Ti₆CoSe₂ [P6̄2m] / HSE / theoretical band gap: 0.00 eV
MgVGe [P4/nmm], at 6 GPa / DFT-LDA / mean atomic volume: 15.1 Å^3/atom
Mn₂Fe₂PdNi [P2/m] / r²SCAN (remark: without LO-TO splitting) / ω_max(Γ): 287 1/cm
NaBeP [P6̄m2] / PET-MAD-S 1.6 (machine-learned potential) / min. optical phonon freq. at Γ (imag. as negative): 160.7 1/cm
Na₂CaGeCl₆ [R3], -1.5% biaxial strain in the (0001) plane / r²SCAN / lattice parameter a: 6.823 Å / cell parameter along the c axis: 18.87 Å / mass per unit volume: 2.432 g cm⁻³ / ⟨d_NN⟩: 2.691 Å / minimum distance from Cl to its nearest neighbors: 2.659 Å / maximum distance from Cl to its first-shell neighbors: 2.847 Å
ZnSiO₃ (zinc metasilicate) [R3̄c] / GGA-PBEsol / static k value: 28.6
Bi₂TiO₅ [Cmc2₁] / DFT-LDA / theoretical minimum direct band gap: 2.514 eV
Na₄AuCl₃ [Pm3̄m] / GGA-PBEsol (remark: doubtful) / harmonic mean of the directional hole effective masses: 1.403 m₀